First-principles data

We ran r²SCAN + SOC on p-type conduction in Cu3AsS4 (No. 121) (remark: The undoped crystal's own electrons and holes change the coefficient by 10 μV/K or more up to 10²⁰ per cm³ at 300 K, up to 10²⁰ at 600 K and up to 10²¹ at 900 K, and the second set's often at heavier doping and lower temperature too. Those values hang on the overlap, and on giving electrons and holes the same relaxation time. r2SCAN can close a real gap. HSE06 gives these bands a gap of 0.72 eV) and found that its Seebeck coefficient (1e+18 cm⁻³ doping, 600 K) is 38 μV K⁻¹, its Seebeck coefficient (1e+19 cm⁻³ doping, 600 K) is 48 μV K⁻¹, its Seebeck coefficient (1e+20 cm⁻³ doping, 600 K) is 128 μV K⁻¹ and its Seebeck coefficient (1e+21 cm⁻³ doping, 600 K) is 119 μV K⁻¹.

When Nb2Se (No. 12) (temperature: 600 K) is calculated with DFT-r2SCAN, the phonon frequency below which 50% of the heat is carried is 70 cm⁻¹ and the phonon frequency below which 90% of the heat is carried is 147 cm⁻¹.